Computed values

| crystal | space group | case | method | ionization energy [eV] |
|---|---|---|---|---|
| Ag$_2$HgGeTe$_2$S$_2$ | C2 | (001)-oriented surface, terminated by half a plane of Hg over Te, from the bulk band edges | r²SCAN+rVV10 | 5.2 |